{"compound": "Sc4Ir3Ni intermetallic", "space_group": "I4/mmm, no. 139", "method": "r2SCAN", "lattice constant a [angstrom]": 4.482, "unit-cell edge length c [angstrom]": 13.03}
{"compound": "Mg4PtSn intermetallic", "space_group": "R-3m, no. 166", "system": "point defect In_Mg (10-fold site), 6.25% In", "method": "rev-vdW-DF2", "remark": "doubtful: the k-mesh, or the interpolation on it, may be too coarse", "density of states within about 0.4 eV of the Fermi energy [states/eV per atom]": 0.344}
{"compound": "Sr2OTe", "space_group": "Cmcm, no. 63", "system": "(110) facet, 8.1 Å film", "method": "r2SCAN+D3(BJ)-ATM", "electron affinity [eV]": 1.8}
{"compound": "Mn3CoNi4Al8 intermetallic", "space_group": "I4/mmm, no. 139", "method": "r2SCAN", "remark": "doubtful", "orbital moment m_orb of the most strongly magnetic element [μ_B]": 0.015, "E_mix (ref. MnNiAl2 and CoNiAl2, both P4/mmm) [meV atom⁻¹]": 34.65, "ν (Hill average)": 0.258, "longitudinal wave speed cL in a polycrystal [km s⁻¹]": 6.116, "polycrystalline transverse sound velocity [km s⁻¹]": 3.494, "Debye temperature (elastic) [K]": 499.4}
{"compound": "alpha-TiPt", "system": "(110) facet, 5.9 Å film", "method": "HSE06", "remark": "doubtful: it includes the strain energy of another functional's geometry", "surface energy σ [J m-2]": 2.1}
{"compound": "Nb2Se (niobium selenide)", "system": "point defect Sb_Nb (13-fold site) in a sheet, 1 in 16", "method": "vdW-DF-cx", "remark": "doubtful", "work function Φ [eV]": 4.1}
{"compound": "SrAgCu intermetallic", "space_group": "P-6m2, no. 187", "system": "(11-20) facet, 6.7 Å film", "method": "PBEsol", "remark": "doubtful", "density of states within about 0.2 eV of the Fermi energy [states/eV per atom]": 0.368}
{"compound": "Cs2OsO2Cl4", "space_group": "I4/mmm", "method": "DD-r2SCANH", "theoretical widest band gap in the vicinity of the Fermi level [eV]": 5.656, "theoretical electronic gap between occupied and empty levels [eV]": 5.656}
{"compound": "TiPd5Sb (titanium palladium antimonide)", "space_group": "P4/mmm, no. 123", "method": "HISS", "density of states within about 0.4 eV of the Fermi energy [states/eV per atom]": 0.357}
{"compound": "Rb2Cd2OSe2", "space_group": "C2/m, no. 12", "system": "(010) facet, 6.4 Å film", "method": "r2SCAN", "valence band maximum below the vacuum level [eV]": 4.6}
{"compound": "MoNi2Cu", "space_group": "P4/mmm", "system": "Al substituting for Ni, 1 in 16", "method": "r2SCAN+rVV10", "density of states within about 0.4 eV of the Fermi energy [states/eV per atom]": 0.689}
{"compound": "La5AsP3Sb", "space_group": "Cm, no. 8", "method": "MACE-MPA-0 (machine-learned potential)", "polycrystalline shear modulus in the Voigt-Reuss-Hill approximation [GPa]": 40.96, "Hill Young's modulus EH [GPa]": 100.6, "maximum phonon frequency at Γ (simulation cell) [cm⁻¹]": 238.2, "E_mix (ref. La5P4Sb and La5As4Sb, both C2/m) [meV atom⁻¹]": 2.659, "ν (Hill average)": 0.228, "longitudinal wave speed cL in a polycrystal [km s⁻¹]": 4.585}
{"compound": "InMnF3 (indium manganese fluoride)", "space_group": "Ama2, no. 40", "method": "PBEsol+DMFT", "remark": "not the ground state", "largest paramagnetic-state d-shell local moment at long times [μ_B]": 4.911, "largest instantaneous d-electron local moment [μ_B]": 4.920}
{"compound": "yttrium dicarbide", "space_group": "C2/m, no. 12", "system": "point defect B_C (next to 1 C), 1 in 16", "method": "HSE12", "density of states within about 0.4 eV of the Fermi energy [states/eV per atom]": 0.146}
{"compound": "LaY3Ag2", "space_group": "P4/mmm", "method": "PBEsol", "formation energy [eV atom⁻¹]": -0.2}
{"compound": "ScGe3", "space_group": "Cmcm", "system": "(001) surface, 5.7 Å film", "method": "r2SCAN+SOC", "work function Φ [eV]": 4.3}
{"compound": "Zn4In4Ga3Ge (zinc indium gallium germanide)", "space_group": "P1, no. 1", "method": "PBEsol", "average bond length from Ge to its 4 closest atoms [angstrom]": 2.660}
{"compound": "CeRu2P2 (cerium ruthenium phosphide)", "space_group": "I4/mmm, no. 139", "method": "PBEsol", "atomic volume [Å^3/atom]": 16}
{"compound": "Sr2HfZrO6 (strontium hafnium zirconium oxide)", "space_group": "P4/m, no. 83", "method": "PBEsol", "remark": "doubtful", "mean NN distance [angstrom]": 2.176}
{"compound": "Mg3La4 intermetallic", "space_group": "P2/m, no. 10", "system": "point defect La_Mg⁰, 28-atom cell, Mg-rich", "method": "PET-OMAD-S (machine-learned potential)", "formation enthalpy [eV]": 0.4}
{"compound": "La2Rh3ZnP4", "space_group": "P-4m2", "system": "Li substituting for Zn, 1 in 4", "method": "r2SCAN+SOC", "density of states within about 0.4 eV of the Fermi energy [states/eV per atom]": 0.375}
{"compound": "GaAlN2", "space_group": "Pna21", "system": "(010) surface, 9.4 Å film", "method": "r2SCAN", "electron affinity [eV]": 3.2}
{"compound": "NbVGe2Sb2", "space_group": "P4mm, no. 99", "system": "point defect Ti_Nb, 1 in 4", "method": "r2SCAN", "substitution energy E_sub [eV]": -0.3}
{"compound": "TbCu4In intermetallic", "space_group": "F-43m, no. 216", "system": "point defect Ag_Cu, 1 in 16", "method": "r2SCAN", "density of states within about 0.4 eV of the Fermi energy [states/eV per atom]": 0.296, "near-EF spin polarization [%]": -44.53, "cell spin magnetic moment [μ_B]": 24.07, "max. atomic spin moment ms [μ_B]": 5.850}